DFT results

## free-standing HfO<sub>2</sub> slab (parent phase: antipolar orthorhombic Pbca, orientation: (010), cation layers: 6), indices based on a 10.0 × 5.2 × 5.0 Å unit cell, bare surfaces
r2SCAN+rVV10 results
remark: not checked against measurements
CN_eff (cation layer 1 from the surface, two-face average): 5.2
CN_eff (cation layer 2 from the surface, two-face average): 6.7
CN_eff (cation layer 3 from the surface, two-face average): 6.9